Simulation summary

DFT (r2SCAN) predicts that SrCaCl$_2$F$_2$ [P4/nmm, tetragonal] has a mean Bader charge (Sr) of 1.67 e, a mean Bader charge (Ca) of 1.68 e, a mean Bader charge (Cl) of -0.82 e and a mean Bader charge (F) of -0.86 e.